DFT results

We ran LDA on Pb2S2Te3Zn3 [R3m, #160] and found that its atomic volume is 29.6 Å3/atom.
When Be7CdS5Se3 [P3m1, #156] is calculated with PBEsol, the atomic volume is 16.3 Å3/atom.
We ran PBEsol on Al3PAsSb [C222] and found that its atomic volume is 24.0 Å3/atom.
When strontium disulfide [I4/mcm, #140] is calculated with LDA, the atomic volume is 22.3 Å3/atom.